DFT results

Crystal & Space group & System & Functional & Remark & Ge 2p XPS chemical shift relative to the defect-free host [eV] \\
\hline
diamond-cubic Ge & Fd-3m & Al on Ge's site next to interstitial Li, at the measured lattice, charge 0, atom: Ge with 3 Ge at 2.44 to 2.48 Å, 1 Al at 2.48 Å and 1 Li at 2.80 Å, 2.5 Å from the defect & HSE06 ΔSCF on r2SCAN geometries & such values missed their lab check; one k-point can split like atoms by about 0.3 eV & -0.29 \\